First-principles data

| formula | symmetry | system | theory | remark | theoretical bandgap [eV] |
|---|---|---|---|---|---|
| rhombohedral Ti2VMoC4(11-20) | No. 160 | 6.0 Å thick film | hybrid DFT (HSE06) | - | 0.00 |
| tetragonal Mg2Y3Ag(110) | No. 123 | 10.4 Å thick film | BLYP | - | 0.00 |
| tetragonal V4Fe5Ga(110) | No. 123 | 6.0 Å thick film | DFT (r2SCAN) | doubtful | 0.00 |
| tetragonal Sr4PbTe5 | No. 139 | - | TASK | - | 2.27 |